formula  space group  theory  result  observed
PbO  Pmc21, No. 26  r2SCAN+rVV10  density 9.79 g/cm³; energy above competing phases 25 meV/atom; cohesive energy 4.22 eV/atom  PbO (phase not stated): density = 9.53 g/cm³ (specific gravity; yellow lead oxide, sold as litharge), cohesive energy = 661.5 kJ/mol, or 3.428 eV per atom (standard enthalpy of atomisation at 298 K)
Li13W15N28  R3, No. 146  DFT-r2SCAN  density 10.01 g/cm³; energy above competing phases 58 meV/atom; cohesive energy 5.64 eV/atom; states at Fermi level 0.38 per eV per atom  -
Na2MoO4  R-3, No. 148  DFT-r2SCAN  density 2.71 g/cm³; energy above competing phases 47 meV/atom; cohesive energy 4.93 eV/atom  Na2MoO4 (cubic, H1_1 type, Fd-3m): density = 3.6 g/cm³
AlZr2SiTe2  P-4m2  DFT-r2SCAN  density 6.29 g/cm³; energy above competing phases 91 meV/atom; cohesive energy 4.83 eV/atom; states at Fermi level 0.24 per eV per atom  -
Ba3TiSnS7  P63, No. 173  r2SCAN+rVV10  density 3.93 g/cm³; energy above competing phases 22 meV/atom; cohesive energy 4.85 eV/atom  -
Cu16Zn8Sn7GeTe7Se24S  Cm, No. 8  HSEsol  density 5.79 g/cm³; energy above competing phases 19 meV/atom  -
TaMo7Ge4Si12  I4/mmm, No. 139  DFT-r2SCAN  density 7.36 g/cm³; energy above competing phases 63 meV/atom; cohesive energy 5.30 eV/atom; states at Fermi level 0.22 per eV per atom  -
Ca2Sm3Pt3  P63/mcm, No. 193  DFT-r2SCAN  density 9.37 g/cm³; energy above competing phases 46 meV/atom; states at Fermi level 0.51 per eV per atom  -
Hf2Zr3Ge5  I4/mmm, No. 139  DFT-r2SCAN  density 8.16 g/cm³; energy above competing phases 26 meV/atom; cohesive energy 5.70 eV/atom; states at Fermi level 0.21 per eV per atom  -
LaLuSiO5  P21/c, No. 14  DFT-r2SCAN  density 6.52 g/cm³; energy above competing phases 11 meV/atom; cohesive energy 6.99 eV/atom  -
Pd30Zn4As  C2/m, No. 12  DFT-r2SCAN  density 11.33 g/cm³; energy above competing phases 23 meV/atom; cohesive energy 3.96 eV/atom; states at Fermi level 1.01 per eV per atom  -
LiPa3O8  Pm-3m  DFT-r2SCAN  density 9.13 g/cm³; cohesive energy 7.32 eV/atom  -
AgPtF6  P-1  DFT-r2SCAN  density 6.35 g/cm³; energy above competing phases -75 meV/atom; cohesive energy 3.20 eV/atom  -
Sc2Hf5Tl2Al2C4  P-3m1, No. 164  r2SCAN+rVV10  density 9.76 g/cm³; energy above competing phases 101 meV/atom; cohesive energy 6.38 eV/atom; states at Fermi level 0.38 per eV per atom  -
Sr4ON2  I4/mmm  DFT-r2SCAN  density 4.34 g/cm³; cohesive energy 3.94 eV/atom; states at Fermi level 0.51 per eV per atom  -
ZnAl  R-3m  DFT-r2SCAN  density 5.04 g/cm³; cohesive energy 2.51 eV/atom; states at Fermi level 0.286 per eV per atom  -